Computed values

pristine Ge(100) in the p(2×2) buckled-dimer reconstruction after an uptake of 9.4 F atoms nm⁻², recoil ejection of GeF from the surface, single trajectory, E_recoil = 5.927 eV, GeF kicked collectively along the outward normal, 2 Ge–Ge + 2 Ge–F bonds to the surface, Ge depth 1.73 Å below the top atom, cell area 1.28 nm², 0 K | r2SCAN molecular dynamics | maximum restoring force on GeF 3.21 eV/Å | upward displacement of the GeF at maximum restoring force 0.70 angstrom | GeF exit angle relative to the normal as it clears the surface 7 ° | E∥ of GeF as it clears the surface 0.01 eV | internal kinetic energy of GeF at the moment of escape 0.01 eV | lattice kinetic energy as the departing GeF clears the slab 0.50 eV
zircon-type hafnium silicate, phosphorus–yttrium complex (PSi–YHf), lowest formation energy configuration for each q | DD-r2SCAN (remark: the supercell may bias an open shell's anisotropy; not checked against measurements) | ∂E^f/∂ε_biax, (001) plane, tensile ε > 0, q = +1, EF = VBM -243 meV/% | rate of change of the formation energy with uniaxial-stress tensile strain along [100], q = +1, Fermi energy at the valence band edge, lowest value over orientations -146 meV/% | maximum strain derivative of the defect formation energy over orientations, uniaxial tension along [100], charge state +1, Fermi level at the VBM -85 meV/%
titanium aluminide [P4/mmm], L10 ordering | PBEsol | lattice constant a 3.955 angstrom | c lattice constant 4.040 angstrom
dissociation of adsorbed HCOOH into adsorbed HCOO and H on PF3-precovered Rh(111) (3.0 PF3 per nm²), periodic surface cell of 1.01 square nanometres | RPBE//rev-vdW-DF2 (remark: the clean surface's value is doubtful) | ΔΔE_TS (covered − clean, each vs. gas phase) 0.15 eV
hydroxylated (001) surface of anatase TiO2 with 4.7 terminal OH groups per nm², Cl atom (bonded to Ti; accepting an H bond from O; one of 2 alike) of intact adsorbed TiCl4, areal coverage of 0.78 per square nanometer | r2SCAN on r2SCAN+rVV10 geometries (remark: the real surface's full reconstruction is left out; a bond of the surface opens) | Cl Bader charge (ground state) -0.58 e | Cl Bader charge (core-hole state, incl. hole charge) 0.08 e | increase in the adsorbate's Bader electron population with the core hole (an overestimate of the charge transfer) 0.22
free-standing monolayer 1H-MoS2 with a 21.8°, Mo-Mo-bonded 5-7 tilt boundary and one adsorbed Sr atom, at the site where it adsorbs | r2SCAN+rVV10 | Bader charge on the Sr atom 1.56 e | m_Hirshfeld(Sr) 0.00 μ_B | total spin moment M_tot 0.0 μ_B | closest Sr–S distance 2.83 angstrom | closest Sr–Mo distance 3.33 angstrom
IGZO [P2/m], silicon–zinc complex (SiGa–ZnGa), no cation disorder, net spin moment per supercell 1 μB in charge state +1 and 0 μB in charge state 0 | r2SCAN (remark: one charge would lose its carrier to a band; such values missed their lab check) | effective phonon frequency ħΩ for charge state +1 in the +1/0 configuration coordinate diagram 30 meV | Franck–Condon relaxation energy in charge state 0 after a vertical transition from charge state +1 0.39 eV | Huang–Rhys factor on the q = 0 potential energy surface, starting from the q = +1 structure 7.2 | effective phonon frequency ħΩ for charge state 0 in the +1/0 configuration coordinate diagram 37 meV | PL FWHM (0 K, electron capture, initial charge +1) 0.37 eV
monoclinic zirconia [P2_1/c], osmium incorporated on the zirconium sublattice (OsZr), charge -1, spin 1/2, about C1 symmetry, nucleus: O with 1 Os at 2.02 Å and 2 Zr at 2.04 to 2.09 Å, 2.02 Å from the atom with the most spin | HSE06 | ¹⁷O principal hyperfine coupling constant (smallest in magnitude) 1.89 MHz | ¹⁷O principal hyperfine coupling constant (middle by magnitude) 4.69 MHz | largest-magnitude principal value of the ¹⁷O hyperfine tensor -12.1 MHz | core-polarisation term of the isotropic ¹⁷O HFCC 2.47 MHz
cadmium telluride, gadolinium incorporated on the cadmium sublattice (GdCd), under the most favourable growth conditions for the dopant, Δμ_Gd = -2.64 eV and Δμ_Cd = 0 eV relative to the elemental phases | r2SCAN+rVV10 with HSE06 band edges + a hydrogenic model with r2SCAN's band mass (remark: the guest's 4f shell is frozen; not checked against measurements) | charge-state 0 formation energy (EF at the VB maximum) 1.58 eV
bixbyite In2O3 [Ia-3], C on O's site next to Ti on In's site, charge +2, spin 1/2, on the In site with 6 O at a mean 2.19 Å, about C1 symmetry, nucleus: Ti with 5 O at 1.97 to 2.07 Å and 1 C at 1.99 Å, part of the defect, 1.99 Å from the atom with the most spin | DD-PBE0 on HSE06 geometries (remark: transition-metal guests' couplings missed their lab check) | ⁴⁷Ti isotropic hyperfine coupling constant 3.12 MHz | ⁴⁷Ti anisotropic hyperfine coupling b (A∥ = a + 2b) 1.01 MHz
amorphous In-Ga-Zn oxide (In:Ga:Zn = 5:1:6), O atom (bonded to 1 In, 1 Ga and 1 Zn; 3.94 Å from the defect) at an O vacancy holding one H (charge +1; as H on metal; the missing O was bonded to 3 In; nearest metals In at 2.1 Å, In at 2.3 Å, In at 2.5 Å, Zn at 3.4 Å and In at 3.5 Å) | r2SCAN (remark: not checked against measurements; a learned potential made the glass; without the cell's charged background, about 0.2 eV higher per unit of positive charge; with the core hole its sign may differ) | initial-state O 1s core-level shift (CLS) from the mean O binding energy in the defect-free film 0.32 eV | initial-state contribution to the O 1s binding energy shift, referenced to the same atom with no defect present 0.11 eV
MoF5 adsorbed on Si-terminated Mo3Si(110) precovered with 7.4 Cl per nm², 1.35 nm² cell | rev-vdW-DF2 (remark: this method missed its lab check on clean surfaces; the layer rearranges into a higher form than its reference, and a lower one may exist; it may split as it lands; an adsorbed state may be short-lived) | adsorption energy relative to that on the clean surface (positive = destabilized) 1.69 eV
aminated monoclinic HfO2(001) with 3.8 × 10¹⁴ cm⁻² bridging NH2 and 3.8 × 10¹⁴ cm⁻² bridging OH, surface N atom (bonded to 2 H, and to W of the adsorbate; 3.4 Å above the adsorbate-free surface's top heavy atom) beside reacted WF6 (split into F5H2NW (with NH2 from the slab, on Hf and O) and F (on Hf)), areal coverage of 0.95 per square nanometer | PBEsol ΔSCF on r2SCAN+rVV10 geometries (remark: its lab check passed, but had no case like this; the surface is metastable, as it has a lower form; other products may be lower; less sure, as electrons probably drifted into a level that the hole pulls down) | BE(N 1s) relative to E_vac of the surface prior to adsorption (single-line experimental calibration) 403.04 eV
the aqueous cleavage of the Si-N bond of Si(OH)3-NHSiH3 (a cluster model of silicon nitride) by OH⁻, 2 further explicit waters, etchant at 1 mol/L, associative path | ωB97M-V/C-PCM//B3LYP-D4 (remark: this method missed its lab check) | ΔGRC relative to isolated reactants (T = 25 °C) -25.2 kJ mol⁻¹ | Gibbs free energy of the first transition state (Si-O bond formation) relative to the separated reactants at 25 °C 21.5 kJ mol⁻¹ | ΔG for forming the first intermediate, an adduct, from the separate reactants at 25 °C -6.3 kJ mol⁻¹ | ΔG‡(TS2, H transfer) measured from the separated reactants at 25 °C 28.5 kJ mol⁻¹ | ΔG of the second intermediate vs. separated reactants (adduct, 25 °C) 25.4 kJ mol⁻¹ | relative free energy of the product complex (PC) at 25 °C, with the sum of the isolated reactants set to zero -47.7 kJ mol⁻¹
gallium arsenide, antisite gallium on the arsenic sublattice (GaAs), spin state with total moment 1 μB for defect charge -1 and 0 μB for defect charge -2 | DD-r2SCAN + one-dimensional multiphonon theory with HSE06 coupling (remark: from an extrapolated curve; other routes probably dominate; such values missed their lab check badly, and real capture can be far faster) | direct non-radiative multiphonon capture cross-section for holes at room temperature, defect initially in charge state -2 3e-20 cm²
amorphous In-Ga-Zn oxide (In:Ga:Zn = 2:1:1), O atom (neighbours Ga at 1.86 Å (which has 4 O), Ga at 1.98 Å (5 O), In at 2.19 Å (6 O)), defect-free, quenched sample 6, 1 eV broadening, energy scale calibrated to ZnO's measured peak | r2SCAN with a full core hole (remark: such values missed their lab check; a learned potential made the glass) | E_onset (O K-edge, σ = 0.25 Mb) 532.25 eV | O K-edge XAS centroid (528–548 eV) 538.51 eV | O K-edge NEXAFS peak position (1st of 3) 533.8 eV | absorption peak position E_peak at the O K edge (peak 2 of 3) 539.9 eV | O K-edge absorption peak energy (3rd of 3 peaks) 546.6 eV
amorphous gallium zinc oxide with an atomic Ga:Zn ratio of 1:5, O atom (bonded to 4 Zn; 2.52 Å from the defect) at an O vacancy (charge +2; the missing O was bonded to 1 Ga and 2 Zn; nearest metals Zn at 1.8 Å, Zn at 1.8 Å, Ga at 2.9 Å, Zn at 3.1 Å and Zn at 3.5 Å) | r2SCAN (remark: not checked against measurements; a learned potential made the glass; without the cell's charged background, about 0.2 eV higher per unit of positive charge; with the core hole its sign may differ) | initial-state O 1s core-level shift (CLS) from the mean O binding energy in the defect-free film 0.01 eV | initial-state contribution to the O 1s binding energy shift, referenced to the same atom with no defect present 0.47 eV
tantalum hemicarbide [P-3m1], interstitial indium atom (In_i) | PBEsol on r2SCAN geometries (remark: not checked against measurements; it pushes an atom of C off its site) | dissolution energy of In, referenced to bulk In 8.32 eV
aqueous conversion of [Cu(C6H12NO4)(H2O)2]⁺ (distorted octahedral, doublet, ligand bound by 2 alcohol OH, 1 amine N and 1 carboxyl O, protonated at coordinated alcohol O ×2) to [Cu(C6H12NO4)(H2O)3]⁺ (octahedral, doublet, ligand bound by 1 alcohol OH, 1 amine N and 1 carboxyl O, protonated at alcohol O and coordinated alcohol O), balanced by liquid water; ligand, in any protonation state: bicinate | r2SCAN-D4/SMD//B3LYP-D4 with no outer waters (remark: not checked against measurements) | standard Gibbs free energy change at 25 °C 15.0 kJ mol⁻¹
α-cristobalite SiO2(101) with 4.9 single silanols per nm², reaction O-Y(MeCp)2* + H2O → O-Y(MeCp)(OH)* + MeCpH (co-reactant's ligand exchange; following O-H* + Y(MeCp)3 → O-Y(MeCp)2* + MeCpH; the grafted Y is bonded to one O and one OH of the surface), 1.63 nm² cell | RPBE//r2SCAN+rVV10 (remark: not checked against measurements) | energy of reaction ΔEr (reactants and products both separated) -0.03 eV | E_rxn at the preferred site among those considered (non-interacting reactants to non-interacting products) -1.05 eV | reaction energy ΔEr before product desorption, referenced to the separated reactants -0.26 eV | energy cost of releasing the product molecule from the surface into the gas phase 0.23 eV
amorphous Ga-Zn oxide (Ga:Zn = 1:2), H atom (neighbours Ga at 1.65 Å (which has 3 O), Zn at 1.94 Å (3 O); nearest O at 2.70 and 2.75 Å) at an O vacancy holding one H (charge 0; as H on metal; the missing O was bonded to 1 Ga and 3 Zn; nearest metals Zn at 1.7 Å, Zn at 2.0 Å, Zn at 2.1 Å, Ga at 2.2 Å and Zn at 3.3 Å) | HSE06 on r2SCAN geometries (remark: a learned potential made the glass; this form is never the stable one in HSE06) | spin-up minus spin-down s-electron count in the atomic PAW sphere 0.021 electrons
platinum dialuminide [Fm-3m], K dissolved, chemical potentials bounded by the elemental phases or spontaneous vacancy formation, competing compounds not considered | r2SCAN (remark: this method missed its lab check; this route is in doubt) | equilibrium activation energy for diffusion by the Al vacancy mechanism, relative to its most stable site (Pt-rich limit) 1.15 eV | equilibrium Ea for Al-vacancy-assisted diffusion from the ground-state site, Al-rich 3.80 eV
3C-SiC (F-43m) with Be on 1.56% of the Si sites (7.6×10²⁰ cm⁻³), periodic array of neutral dopants, at the undoped r2SCAN lattice, site symmetry 3m, no spin-orbit coupling | LAK on r2SCAN geometries (remark: not checked against measurements; another form is close in energy, and other methods may prefer it) | distance of EF below the VB edge (undoped host, equal number of holes, jellium countercharge) 0.099 eV
reaction AlH(Cp)* → AlH* + (Cp)* on Al-terminated NiAl(100) | rev-vdW-DF2 (remark: this method missed its lab check; an adsorbate's ring lies on the surface, and has nearly left its metal; the barrier may be far too high, as the path may not begin at the reactant's lowest pose; no saddle, as the path falls straight to the products) | peak energy of the proposed reaction pathway with respect to the adsorbed reactant 0.58 eV